{"formula": "Hf2Tl3BBi2", "sg": "P-3m1", "xc": "r2SCAN+rVV10", "magnetic moment [μB per atom]": 0.00}